Computed values

gas-phase reaction HfH(NMe2)3 → HfH(NMe2)2 + NMe2 | PBE0-D3(BJ) | Hf-N distance to the leaving ligand in the reactant: 2.016 Å | total Wiberg-Mayer bond order to the leaving ligand: 1.02 | relaxed force constant of the bond that breaks: 316 N/m | Bader charge on the leaving ligand in the reactant: -0.58 e | electronic dissociation energy to unrelaxed fragments: 427 kJ/mol
the gas-phase reaction HfEt(NMe2)3 → HfEt(NMe2)2 + NMe2 | PBE0-D3(BJ) | Hf-N distance to the leaving ligand in the reactant: 2.025 Å | total Wiberg-Mayer bond order to the leaving ligand: 1.00 | relaxed force constant of the bond that breaks: 308 N/m | Bader charge on the leaving ligand in the reactant: -0.59 e | electronic dissociation energy to unrelaxed fragments: 421 kJ/mol
gas-phase reaction Hf(CF3)(NMe2)3 → Hf(CF3)(NMe2)2 + NMe2 | PBE0-D3(BJ) | Hf-N distance to the leaving ligand in the reactant: 2.009 Å | total Wiberg-Mayer bond order to the leaving ligand: 1.05 | relaxed force constant of the bond that breaks: 328 N/m | Bader charge on the leaving ligand in the reactant: -0.56 e | electronic dissociation energy to unrelaxed fragments: 432 kJ/mol
the gas-phase reaction HfCl3(NC4H8) → HfCl3 + NC4H8, NC4H8: pyrrolidino | PBE0-D3(BJ) | Hf-N distance to the leaving ligand in the reactant: 1.965 Å | total Wiberg-Mayer bond order to the leaving ligand: 1.13 | relaxed force constant of the bond that breaks: 379 N/m | Bader charge on the leaving ligand in the reactant: -0.47 e | electronic dissociation energy to unrelaxed fragments: 431 kJ/mol
the gas-phase reaction Hf(NH2)(NMe2)3 → Hf(NH2)(NMe2)2 + NMe2 | PBE0-D3(BJ) | Hf-N distance to the leaving ligand in the reactant: 2.036 Å | total Wiberg-Mayer bond order to the leaving ligand: 0.96 | relaxed force constant of the bond that breaks: 306 N/m | Bader charge on the leaving ligand in the reactant: -0.61 e | electronic dissociation energy to unrelaxed fragments: 403 kJ/mol
gas-phase reaction HfF4(py) → HfF4 + pyridine, py: pyridine | PBE0-D3(BJ) | Hf-N distance to the leaving ligand in the reactant: 2.411 Å | total Wiberg-Mayer bond order to the leaving ligand: 0.31 | relaxed force constant of the bond that breaks: 91 N/m | Bader charge on the leaving ligand in the reactant: 0.09 e | electronic dissociation energy to unrelaxed fragments: 140 kJ/mol
gas-phase reaction Hf(NMe2) → Hf + NMe2 | PBE0-D3(BJ) | Hf-N distance to the leaving ligand in the reactant: 1.968 Å | total Wiberg-Mayer bond order to the leaving ligand: 1.21 | relaxed force constant of the bond that breaks: 371 N/m | Bader charge on the leaving ligand in the reactant: -0.55 e | electronic dissociation energy to unrelaxed fragments: 380 kJ/mol